Simulation summary

| Compound | Space group | Case | Method | Plasma energy of the free electrons [eV] |
|---|---|---|---|---|
| Sr$_{6}$PdPt | P312 | wavelength: 633, thickness: 10 | PBE, from the optical spectrum | 1.76 |
| ScAl$_{3}$B$_{8}$ | P6/mmm | - | r2SCAN, from the optical spectrum | 6.07 |
| Pd$_{2}$In$_{3}$ | P$\bar{3}$m1 | - | r2SCAN, from the optical spectrum | 5.81 |
| NaSrBiI$_{2}$ | P4/nmm | - | r2SCAN, from the optical spectrum | 4.02 |
| Li2Sc3O5 | C2/m | wavelength: 633, thickness: 200 | PBEsol, from the optical spectrum | 3.30 |
| In$_{13}$N$_{3}$ | R3m | wavelength: 633, thickness: 10 | r2SCAN+rVV10, from the optical spectrum | 5.52 |
| SrPtB | P$\bar{6}$m2 | wavelength: 532, thickness: 10 | PBEsol, from the optical spectrum | 5.84 |
| Sc$_{2}$Ni$_{3}$Si | P6$_{3}$/mmc | - | r2SCAN, from the optical spectrum | 3.17 |